DFT results

deposition of TiSi2(s) from Ti(C6H6)2(g) and 2 SiH3CH3(g), releasing 2 C6H6(g), 2 H2(g) and 2 CH4(g)
functional: ωB97M(2) with measured sublimation enthalpies and rev-vdW-DF2's formation energy of the solid
remark: the same calculation in ωB97M-V missed its lab check
Δ_rH(298 K): -2.47 eV

the reaction Co(iPr-amd)2(g) + 2 Al(CH3)3(g) → Co(s) + 2 Al(iPr-amd)(CH3)2(g) + 1/2 CH3CH2CH3(g) + 1/2 CH4(g), iPr-amd: N,N'-diisopropylacetamidinate
functional: ωB97M-V with measured sublimation enthalpies
remark: this method missed its lab check
Δ_rH(298 K): -4.71 eV

the reaction Cu(hfac)(cod)(g) + 18/5 H2O(g) → Cu(s) + cod(g) + 14/5 CO2(g) + 11/10 C2H2(g) + 6 HF(g), cod: 1,5-cyclooctadiene, hfac: hexafluoroacetylacetonate
functional: ωB97M(2) with measured sublimation enthalpies
remark: the same calculation in ωB97M-V missed its lab check
Δ_rH(298 K): 0.42 eV

the reaction MoF6(g) + 21/2 SiH2Cl2(g) → MoSi2(s) + 3/2 SiF4(g) + 7 SiHCl3(g) + 7 H2(g)
functional: ωB97M-V with measured sublimation enthalpies and rev-vdW-DF2's formation energy of the solid
remark: this method missed its lab check
Δ_rH(298 K): -10.68 eV